| crystal | space group | functional | result |
|---|---|---|---|
| monoclinic CuCrSe4 | P21/c, no. 14 | DFT-r2SCAN | Cu 3d electron count per atom (filled states) 9.7; centre of gravity of the occupied Cu 3d states with respect to the Fermi energy -2.47 eV; Cr 3d electron count per atom (filled states) 4.8; centre of gravity of the occupied Cr 3d states with respect to the Fermi energy -2.99 eV; Se 4p electron count per atom (filled states) 4.4; centre of gravity of the occupied Se 4p states with respect to the Fermi energy -4.31 eV |
| EuNiGe | P21/c | DFT-r2SCAN | Ge 4s electron count per atom (filled states) 1.4; centre of gravity of the occupied Ge 4s states with respect to the Fermi energy -8.89 eV; Ge 4p electron count per atom (filled states) 3.0; centre of gravity of the occupied Ge 4p states with respect to the Fermi energy -2.77 eV |
| Cs2NaPuCl6 | I4/m | r2SCAN+U | Cs 5p electron count per atom (filled states) 6.0; occupied Cs 5p band center relative to the valence band maximum -7.70 eV; Pu 6d electron count per atom (filled states) 1.9; Pu 5f electron count per atom (filled states) 5.2; occupied Pu 5f band center relative to the valence band maximum -0.54 eV; Cl 3p electron count per atom (filled states) 5.6 |
| tetragonal SrLaZn2 | P4/mmm, no. 123 | DFT-r2SCAN | La 5d electron count per atom (filled states) 2.9; centre of gravity of the occupied La 5d states with respect to the Fermi energy -1.57 eV; La 4f electron count per atom (filled states) 0.2; centre of gravity of the occupied La 4f states with respect to the Fermi energy -0.85 eV; Zn 3d electron count per atom (filled states) 10; centre of gravity of the occupied Zn 3d states with respect to the Fermi energy -7.21 eV |
| triclinic C22H32N2O5 | P1, no. 1 | r2SCAN+rVV10 | N 2p electron count per atom (filled states) 3.8; occupied N 2p band center relative to the valence band maximum -4.71 eV |
| monoclinic Mn2Zn5 | C2/c, no. 15 | DFT-r2SCAN | Mn 3d electron count per atom (filled states) 5.8; centre of gravity of the occupied Mn 3d states with respect to the Fermi energy -2.97 eV; Zn 3d electron count per atom (filled states) 10; centre of gravity of the occupied Zn 3d states with respect to the Fermi energy -7.76 eV |
| tetragonal FeSb2O4 | P42/mbc, no. 135 | r2SCAN+U | O 2p electron count per atom (filled states) 5.1; occupied O 2p band center relative to the valence band maximum -4.48 eV |
| orthorhombic ZrPd6In5 | Immm, no. 71 | DFT-r2SCAN | In 5p electron count per atom (filled states) 2.2; centre of gravity of the occupied In 5p states with respect to the Fermi energy -3.72 eV |